Computed values

TaNiSi (Pnma) by HISS → N(E) within ~0.4 eV of E_F 0.363 states/eV per atom